trigonal TlCdRbCl6 (space group P312, #149) / HSE06 / computed minimum direct band gap: 3.760 eV
rutile SnO2, ε_biax = +2% in the (100) plane / M08-SO / computed minimum direct band gap: 5.899 eV; vs experiment: unstrained SnO2 (rutile, P42/mnm): band gap = 3.62 eV (298 K)
CaNiF6 (space group R-3) / HSE06 / computed minimum direct band gap: 4.367 eV
CsNaOsO4 (space group I-4), on the lattice of RbNaOsO4 / WC / computed minimum direct band gap: 1.309 eV
trigonal ordered Hf0.8Ti0.2S1.2Se0.8 (space group P3m1, #156), uniaxially strained by -0.5% along [1-100] / HSE06+D3(BJ) / computed minimum direct band gap: 0.937 eV / E(ε) − E(0): 0.237 meV per atom / stress along the uniaxial loading direction (positive for tension): -0.701 GPa
Li2SiSe3 (space group Cc), on the lattice of Li2SiS3 / DD-r2SCANH+SOC / computed minimum direct band gap: 3.864 eV
Te2O3F2 (space group P-1), +1% biaxial strain in the (001) plane / HSE06+D3(BJ) / computed minimum direct band gap: 4.905 eV / E(ε) − E(0): 0.636 meV per atom / average in-plane normal stress (+ tensile, − compressive): 0.682 GPa
monoclinic ordered In0.75Ga0.25Se0.25S0.75 (space group Pm, #6), ε_biax = -3% in the (001) plane / HSE06 / computed minimum direct band gap: 2.549 eV / E(ε) − E(0): 6.507 meV per atom / average in-plane normal stress (+ tensile, − compressive): -1.428 GPa